Q: What does rev-vdW-DF2 give for the surface reaction CH3CH2I_ads → C2H5_ads + I_ads on Ir(111) with 4.8 × 10¹⁴ cm⁻² of preadsorbed I (A = 1.03 nm²) (remark: this method missed its lab check on clean surfaces' barriers; any barrier to entering the layer is left out; further bonds break past the saddle)?
A: The energy of the transition state relative to the gas-phase reactant is -0.27 eV.